compound  symmetry  system  functional  remark  harmonic antimony–phosphorus stretch constant for the 4 closest phosphorus atoms [eV/Å²]
zinc-blende InP  F-43m  Sb on In's site, neutral  HSE06  from a small supercell, whose images affect the defect strongly; the force constants are rough  3.9